## Ti4V4Mo3 [C2/m]
DFT (r2SCAN) results
shear elastic modulus: 51.5 GPa
E-modulus: 139 GPa
Poisson ratio: 0.35
calculated density: 6.74 g/cm³
incompressibility K: 149 GPa
A<sub>U</sub>: 0.38